Calculated properties

| crystal | space group | method | magnetic moment [μB/atom] |
|---|---|---|---|
| RbTa(BO3)2 | R-3 | r2SCAN | 0.00 |
| KNa<sub>2</sub>O<sub>4</sub>V | #121 | r2SCAN | 0.00 |
| AsF<sub>9</sub>Pb | #15 | r2SCAN | 0.00 |
| AgBaPd | #194 | PBEsol | 0.00 |